Calculated properties

Task: estimate the r²SCAN+D3(BJ)-ATM+SOC result for CaMgAgAu₄ (space group I-4m2, no. 119).
Answer: V/N 19.0 Å^3/atom

Q: What does r²SCAN+SOC give for Pt5Au4 (space group I4/mmm)?
A: The V/N is 16.2 Å^3/atom.